Simulation summary

At the PBE level, ZrTiS4 in P4/nbm (started as P4/nbm) shows a volume of 20 Å³ per atom. According to SevenNet-l3i5 (machine-learned potential), rock-salt zinc oxide in Fm-3m, cubic has an energy relative to the zinc blende structure of 136.8 meV/atom.